According to r²SCAN+rVV10, Ac2 Rb3 Se6 U1 (space group C2/m, no. 12) has an E_above_hull of 7 meV atom⁻¹, an E_coh of 4.63 eV per atom, a volumetric mass density of 5.66 g/cm3 and a spin-orbit-corrected formation energy per atom of -1.913 eV per atom.
At the r²SCAN shifted to the HSE06 gap level, Ca1 Nb2 O11 P2 (space group C2/c, no. 15) shows a refractive index n along [010] at λ = 589 nm of 1.95, a principal index of refraction at λ = 589 nm with vibration direction 39° from c of 1.97 and a RI at 589 nm (vibration direction 35° from a) of 2.00.
At the r2SCAN level, PZT 50/50 (space group P4mm, no. 99) shows a main component Vzz of the EFG tensor at Pb of -5.71 ×10²¹ V/m², an asymmetry parameter of the electric field gradient at Pb of 0.59, a main component Vzz of the EFG tensor at Zr of 1.38 ×10²¹ V/m², an asymmetry parameter of the electric field gradient at Zr of 0.00, an absolute value of eQV_zz/h at the zirconium nucleus of 5.85 MHz and a highest nuclear quadrupole resonance frequency of zirconium of 1.76 MHz.
At the r2SCAN level, Y3RuGe3 (space group C2/m) shows an interband imaginary permittivity ε″ at 0.5 eV of 45, an interband imaginary permittivity ε″ at 0.75 eV of 31, an interband imaginary permittivity ε″ at 1 eV of 29, an interband imaginary permittivity ε″ at 1.25 eV of 19, an interband imaginary permittivity ε″ at 1.5 eV of 15 and an interband imaginary permittivity ε″ at 2 eV of 13.
According to r2SCAN, In3 Y2 Zn1 (space group P63/mmc, no. 194) has a 4d-projected local density of states at the Fermi level per eV per yttrium atom of 0.75, a 3d-projected local density of states at the Fermi level per eV per zinc atom of 0.012, a 5s-projected local density of states at the Fermi level per eV per indium atom of 0.016 and a 5p-projected local density of states at the Fermi level per eV per indium atom of 0.28.
At the r2SCAN level, Ga2 La5 Pd1 (space group Pbam, no. 55) shows an average QTAIM atomic volume of La of 27.2 Å3, an average QTAIM atomic volume of Pd of 33.2 Å3 and an average QTAIM atomic volume of Ga of 35.1 Å3.
At the r2SCAN level, Bi1 Ga1 Hf2 Ni2 (space group I-42d, no. 122) shows an energy separation between the two highest valence bands of 0.00 eV.
According to r²SCAN+rVV10, I12 Ni1 Sc7 (space group R-3, no. 148) has an average volume per atom of 32.0 Å³/atom.